Simulation summary

Rb3(SeH)Se (P21/c) by derived from HSE06, and from the study of self-trapping (r2SCAN+rVV10, with the carrier's self-interaction removed), with any spin-orbit correction -> calculated band gap, with any spin-orbit shift, less the depth of the self-trapped hole's level 1.51 eV
yttrium vanadium oxide (YVO4) (I4_1/amd) by derived from HSE06, and from the study of self-trapping (r2SCAN, with the carrier's self-interaction removed), with any spin-orbit correction -> calculated band gap, with any spin-orbit shift, less the depth of the self-trapped hole's level 3.69 eV
aluminum sulfide (AlS) (R-3m) by derived from HSE06, and from the study of self-trapping (r2SCAN+rVV10, with the carrier's self-interaction removed), with any spin-orbit correction -> calculated band gap, with any spin-orbit shift, less the depth of the self-trapped hole's level 1.59 eV
Rb3K3Se2S4 (P-62m) by derived from HSE06, and from the study of self-trapping (r2SCAN+rVV10, with the carrier's self-interaction removed), with any spin-orbit correction -> calculated band gap, with any spin-orbit shift, less the depth of the self-trapped hole's level 1.04 eV